Computed values

r2SCAN+rVV10 run on C10H10N2O3 in P-1 finished: elastic modulus c11 = 51.7 GPa, elastic modulus c12 = 13.0 GPa, elastic modulus c13 = 14.3 GPa, elastic modulus c22 = 20.0 GPa, elastic modulus c23 = 20.9 GPa, elastic modulus c33 = 69.4 GPa